Computed values

We ran r²SCAN on Y2Zr2GaSb [I4mm] and found that its intraband plasma frequency is 2.86 eV, its root mean square (RMS) electron velocity on the Fermi surface is 3.03 ×10⁵ m/s, its λ × ρ0 is 20.2 ×10⁻¹⁶ Ω m², its minimum plasma energy ħω_p is 2.33 eV, its Drude plasma energy (maximum over directions) is 3.09 eV and its product of resistivity and electron mean free path along the most favourable axis is 17.4 ×10⁻¹⁶ Ω m².
We ran r²SCAN on Ti3Co4Ge4 [Immm] and found that its intraband plasma frequency is 1.36 eV, its root mean square (RMS) electron velocity on the Fermi surface is 1.53 ×10⁵ m/s, its λ × ρ0 is 44.3 ×10⁻¹⁶ Ω m², its minimum plasma energy ħω_p is 0.77 eV, its Drude plasma energy (maximum over directions) is 1.79 eV and its product of resistivity and electron mean free path along the most favourable axis is 27.5 ×10⁻¹⁶ Ω m².
When Zn₂Cu₄Mg [I4/mmm] is calculated with r²SCAN, the intraband plasma frequency is 6.93 eV, the root mean square (RMS) electron velocity on the Fermi surface is 9.03 ×10⁵ m/s, the λ × ρ0 is 9.85 ×10⁻¹⁶ Ω m², the minimum plasma energy ħω_p is 6.83 eV, the Drude plasma energy (maximum over directions) is 6.98 eV and the product of resistivity and electron mean free path along the most favourable axis is 9.52 ×10⁻¹⁶ Ω m².
We ran r²SCAN on Ru₆V₅Mg [Immm] and found that its intraband plasma frequency is 3.73 eV, its root mean square (RMS) electron velocity on the Fermi surface is 3.09 ×10⁵ m/s, its λ × ρ0 is 12.3 ×10⁻¹⁶ Ω m², its minimum plasma energy ħω_p is 3.58 eV, its Drude plasma energy (maximum over directions) is 3.93 eV and its product of resistivity and electron mean free path along the most favourable axis is 11.0 ×10⁻¹⁶ Ω m².